Calculations on Ca2ErTaO6 (space group Pc) with HSE06 yield a formation energy per atom of -3.29 eV/atom.

With r2SCAN, we obtain for rhombohedral SmAlO3 a modulus of elasticity in shear of 130 GPa and a Young's modulus of 324 GPa. When SmAlO3 (perovskite, Pnma) is measured, the shear modulus is 123 GPa (isotropic aggregate).

With r2SCAN, we obtain for La3NiInS7 (space group P6_3) a modulus of elasticity in shear of 28 GPa and a Young's modulus of 71 GPa.

With r2SCAN with the RPA's correction, we obtain for Ti2Al5Si (space group P-4m2) a RPA-corrected average energy of a set of vacancies of 1.56 eV.

With HSEsol, we obtain for KSr2NClF (space group P3m1) a calculated minimum direct band gap of 2.77 eV, a calculated E_g (with SOC) of 2.55 eV, a theoretical density of 3.71 g/cm^3 and an E_hull (compound itself excluded from the hull) of 39 meV/atom.

Calculations on Ni7Ge3 (space group C2/c) with r2SCAN yield a magnetic moment per atom of 0.00 μ_B/atom.

Calculations on CsSc2S3 (space group P-3m1) with r2SCAN yield a modulus of elasticity in shear of 40 GPa and a Young's modulus of 99 GPa.

With r2SCAN, we obtain for Ta3W2Au4 (space group I4/mmm) a formation energy per atom of -0.09 eV/atom.

Calculations on KInF3 (space group P21/c) with HSE06 yield a calculated bandgap of 4.18 eV.

Calculations on the AgGaO2 (100) surface (space group Pna2_1) with r2SCAN yield a surface energy γ of 0.99 J m-2.

With r2SCAN, we obtain for YAg (space group Pm-3m) a magnetic moment per atom of 0.00 μ_B/atom.

Calculations on La2MgHfO6 (space group P21/c) with HSE06 yield a formation energy per atom of -3.46 eV/atom.